First-principles data

[the study of adsorption in HSE06 (starting from r2SCAN's structures)] orthorhombic HfSr2O4 in Pbca, (001) surface plane: HSE06-calculated fluorine adsorption energy ΔE_F = 0.69 eV